Computed values

MnTi3S6 (R-3) by r2SCAN meta-GGA => maximum ρλ over the transport axes 80.7 ×10⁻¹⁶ Ω m², spin polarization of the current -65 %
monoclinic C3H2K2O5 (No. 14) by r2SCAN+SOC => SOC-induced valence-band spin splitting 0.00 meV, valence-band spin-splitting coefficient α 0.00 eV Å, spin splitting ΔCB 0.00 meV, conduction-band spin-splitting coefficient α 0.00 eV Å